Crystal; Space group; Case; Functional; Remark; Result
ordered PuAs0.5P0.5; P4/mmm, tetragonal; -; PBEsol; -; "DOS near EF (about ±0.4 eV) 2.974 states/eV per atom; spin polarisation near the Fermi level 95.83 %; maximum zone-centre phonon frequency ω_max of the modelled cell 224.9 cm⁻¹; max. atomic spin moment ms 4.599 μB; ΔE_mix vs. Fm-3m PuAs and Fm-3m PuP 15.71 meV atom⁻¹"
L12 AuCu3; Pm-3m, cubic; -; PBEsol+D3(BJ); -; DOS near EF (about ±0.4 eV) 0.296 states/eV per atom
Cu1 Pt5; P4/mmm, tetragonal; C_i (q = 0) center, 24 atoms per supercell; HSE06; -; DOS near EF (about ±0.4 eV) 0.828 states/eV per atom
Pd6Ag2Ge; P-62m; neutral Ag-on-Pd antisite (13-fold site), 27-atom cell; HSE06; -; DOS near EF (about ±0.4 eV) 0.286 states/eV per atom
C5 Nb1 Si4; I-4m2, tetragonal; N_C center (site 2 of 3), 1 in every 25 substituted; PBEsol; -; DOS near EF (about ±0.4 eV) 0.306 states/eV per atom
Zr2VFe3; R-3m; Pt substituting for Fe, 1 in 12; TM; doubtful; "DOS near EF (about ±0.4 eV) 0.923 states/eV per atom; spin polarisation near the Fermi level -14.82 %; net magnetic moment of the simulation cell (spin only) 6.301 μB; max. atomic spin moment ms 1.001 μB"
Ca2Ni6GeC; R-3m; -; LDA; -; DOS near EF (about ±0.4 eV) 0.518 states/eV per atom
Pd3 V1; P63/mmc, hexagonal; In_Pd center, 1 in every 18 substituted; r2SCAN; -; "DOS near EF (about ±0.4 eV) 0.774 states/eV per atom; spin polarisation near the Fermi level 57.27 %; net magnetic moment of the simulation cell (spin only) 10.42 μB; max. atomic spin moment ms 1.814 μB"
Hf3 Si2; P4/mbm, tetragonal; Ga_Si center, 1 in every 12 substituted; HSE06; -; DOS near EF (about ±0.4 eV) 0.527 states/eV per atom
Ba8AuN2; C2/m; Sr substituting for Ba (6-fold site), 4.17% Sr; r2SCAN; -; DOS near EF (about ±0.4 eV) 0.828 states/eV per atom
K8 Na3 Tl13; R-3m, rhombohedral; Cs_K center (12-fold site), 1 in every 8 substituted; optB88-vdW; -; DOS near EF (about ±0.4 eV) 0.468 states/eV per atom
In3PSb2; P-3m1; Ge substituting for P, 1 in 4; optB86b-vdW; -; DOS near EF (about ±0.4 eV) 0.528 states/eV per atom
Ta2 Ti1 W3; P4/mmm, tetragonal; -; optB86b-vdW; -; DOS near EF (about ±0.4 eV) 1.063 states/eV per atom
Ir1 Rh2 W1; Amm2, orthorhombic; v_Rh (q = 0) center (site 3 of 3), 32 atoms per supercell; HISS; -; DOS near EF (about ±0.4 eV) 0.415 states/eV per atom
Pt1 Ti3; Pm-3n, cubic; Ir_Ti center, 1 in every 24 substituted; MS1; -; DOS near EF (about ±0.4 eV) 1.029 states/eV per atom
Cu1 Fe2 Zr2; C2/c, monoclinic; -; r²SCAN+rVV10; -; DOS near EF (about ±0.4 eV) 1.011 states/eV per atom
Ga2 Sb1 Y1; P4/mmm, tetragonal; v_Y (q = 0) center, 32 atoms per supercell; r2SCAN; -; DOS near EF (about ±0.4 eV) 0.429 states/eV per atom
Cu1 In1 Y1; P31m, trigonal; -; r2SCAN; -; DOS near EF (about ±0.4 eV) 0.429 states/eV per atom
O6 Ra2 Sc1 W1; Fm-3m, cubic; -; r2SCAN; -; DOS near EF (about ±0.4 eV) 0.288 states/eV per atom
CaMg5Ga2; C2/m; -; HSE03; -; DOS near EF (about ±0.4 eV) 0.338 states/eV per atom
Zr3S3Se2Te; P3m1; -; rVV10; -; "DOS near EF (about ±0.4 eV) 0.277 states/eV per atom; modulus of rigidity (Hill average) 21.29 GPa; Young's modulus (Voigt–Reuss–Hill average) 53.19 GPa; elastic stiffness constant C11 104.2 GPa; elastic stiffness constant C12 23.56 GPa; elastic stiffness constant C13 12.62 GPa"
Mo1 P2; Cmc21, orthorhombic; Ag_Mo center, 1 in every 12 substituted; r²SCAN+SOC; -; DOS near EF (about ±0.4 eV) 0.210 states/eV per atom
Ge1 Mn8; I4/mmm, tetragonal; -; r²SCAN+rVV10; -; DOS near EF (about ±0.4 eV) 1.097 states/eV per atom
FeSi-type PtAl; -; Ge_Al center, 1 in every 16 substituted; HSE06; -; DOS near EF (about ±0.4 eV) 0.084 states/eV per atom
Sn4 Sr3 Zn2; C2/m, monoclinic; Sb_Sn center (3-fold site), 1 in every 12 substituted; HSE06; -; DOS near EF (about ±0.4 eV) 0.219 states/eV per atom
Al3 As2 Ga1 N2; Pm, monoclinic; Si_Al center (site 1 of 3), 1 in every 12 substituted; WC; -; DOS near EF (about ±0.4 eV) 0.092 states/eV per atom
BaRu2BP; I4mm; neutral Ba vacancy, 25-atom cell; HSEsol; doubtful: the average over energy may be far from the value at the Fermi level itself, and can even change the other way; DOS near EF (about ±0.4 eV) 0.263 states/eV per atom
ordered BaIn0.5Ga1.5; Fmmm, orthorhombic; -; PBEsol; -; DOS near EF (about ±0.4 eV) 0.656 states/eV per atom
Al2 Cu5 V1; Pmmm, orthorhombic; Va_V (q = 0) center, 32 atoms per supercell; r²SCAN+rVV10; -; "DOS near EF (about ±0.4 eV) 0.341 states/eV per atom; spin polarisation near the Fermi level 5.76 %; net magnetic moment of the simulation cell (spin only) 2.663 μB; max. atomic spin moment ms 2.115 μB"
Ca3 Rh1 Zn3; P-1, triclinic; Cu_Zn center (3-fold site), 1 in every 12 substituted; r2SCAN; -; DOS near EF (about ±0.4 eV) 0.567 states/eV per atom
ordered Zr0.5Ti1.5C; P-3m1, trigonal; -; r2SCAN; -; DOS near EF (about ±0.4 eV) 0.778 states/eV per atom
In2 Pd6 Sc3 Y1; Immm, orthorhombic; -; optB88-vdW; -; DOS near EF (about ±0.4 eV) 0.581 states/eV per atom